Computed values

binary-encounter-Bethe (BEB) theory on G0W0 levels//ωB97X-D3(BJ) predicts that gaseous SnH2Cl (name: chlorodihydridotin) (remark: not checked against measurements) has an electron energy at the peak of the ionization cross section of 58 eV.

HSE06 on r2SCAN geometries gives substitutional Ti on the Si site at the C-core 90° Shockley partial in SiC in #216 (Burgers vector 1/6⟨112⟩, line along ⟨110⟩, glide plane (111), core structure: glide set, with the double-period reconstruction, one defect per 12.3 Å of line) (remark: the same calculation in r2SCAN missed its lab check in Si) a binding energy to the dislocation (positive if they attract, charge 0) of 0.84 eV.

r2SCAN ΔSCF on r2SCAN+rVV10 geometries gives a Mo atom (bonded to 6 F, and to O of the surface) of intact adsorbed MoF6 on bare wurtzite ZnO(10-10) (coverage 0.75 per nm²) (remark: its lab check passed, but had no case like this; its calibration, in a metal, may not carry over; at best metastable, as a reacted form is lower; a bond of the surface opens; less sure, as electrons probably drifted into a level that the hole pulls down; functionals disagree widely; less sure for a transition metal in a compound) a core-level Mo 3d5/2 binding energy (from the vacuum level of the adsorbate-free surface, calibrated to one measured line) of 239.05 eV.

r2SCAN gives cleavage through a sheet of interstitial H in the (01-12) plane of Al2O3 in R-3c (corundum-type structure, 4.1 H per nm² or 1 per primitive cell of the plane, neutral cell, cut between atomic planes 1.35 Å apart, with O outermost on both sides) a rigid separation energy (at a rigid opening of 2.2 Å) of 3.991 J/m² and a rigid separation energy (rigidly separated, far apart) of 4.196 J/m².